Calculated properties

formula & symmetry & theory & result \\
\hline
Ir3 Lu2 Re1 & P6₃/mmc, #194 & r²SCAN & net moment 0.00 μB per atom \\
C3 V2 Zr2(201) surface & C2/m, #12 & r²SCAN & surface energy 2.37 J/m² \\
B2 ScCu & - & r²SCAN & density 5.31 g/cm³; energy above competing phases -37 meV/atom; cohesive energy 4.22 eV/atom; states at Fermi level 0.62 per eV per atom \\
Hf2 N2 S1(011̄1) surface & P3̄m1, #164 & r²SCAN+rVV10 & surface energy 1.39 J/m² \\